Simulation summary

Task: estimate the hybrid DFT (HSE06) result for NiCuAl2 (P-6m2).
Answer: θD from the mean sound velocity 481.7 K

Task: estimate the DFT (r2SCAN) result for ordered InP0.6Sb0.4 (I-4m2, #119).
Answer: θD from the mean sound velocity 251.8 K

Q: What does DFT (PBEsol) give for Y2Ru2Ga (Immm, #71)?
A: The θD from the mean sound velocity is 273.0 K.

Q: What does PBEsol+SOC give for CaCuTeF (P4/nmm, #129)?
A: The θD from the mean sound velocity is 217.3 K.

Task: estimate the DFT (PBEsol) result for TaIr2Cu (P4/mmm, #123).
Answer: θD from the mean sound velocity 366.3 K

Q: What does DFT (PBEsol) give for CaGeP2O8 (C2/m, #12)?
A: The θD from the mean sound velocity is 599.7 K.

Task: estimate the DFT (PBEsol) result for CaBeZn2O4 (I-42m, #121).
Answer: θD from the mean sound velocity 439.5 K

Q: What does MACE-MPA-0 (machine-learned potential) give for LuSc2AlO6 (R3, #146)?
A: The θD from the mean sound velocity is 575.4 K.

Task: estimate the DFT (PBEsol) result for ordered KMgSb0.5P0.5 (P4mm, #99) (1 + 1 superlattice).
Answer: θD from the mean sound velocity 277.2 K

Task: estimate the PET-MAD-S 1.6 (machine-learned potential) result for ordered Ga0.2In0.8As (Cm, #8).
Answer: θD from the mean sound velocity 247.2 K

Q: What does SevenNet-l3i5 (machine-learned potential) give for InGaNAs (Pm, #6)?
A: The θD from the mean sound velocity is 238.1 K.

Task: estimate the DFT (PBEsol) result for Sc3SiO (P4/mbm, #127).
Answer: θD from the mean sound velocity 562.7 K